Cr₆FeNi [Pm3̄, no. 200] by PBEsol → N(E) within ~0.2 eV of EF 1.408 states/eV per atom, spin polarization near EF 12.75 %, largest local spin magnetic moment μ_spin 1.103 Bohr magnetons
HfAuGe [I4/mmm] by PET-MAD-S 1.6 (machine-learned potential) (remark: without LO-TO splitting) → highest phonon wavenumber at q = 0 (without LO–TO splitting) 217 1/cm
wurtzite SiGe [P63mc], +2% uniaxial strain along [1-100], other dimensions held by r2SCAN → theoretical lowest direct bandgap 0.519 eV
half-Heusler BiMgNi by PBEsol → average volume per atom 19.6 Å^3/atom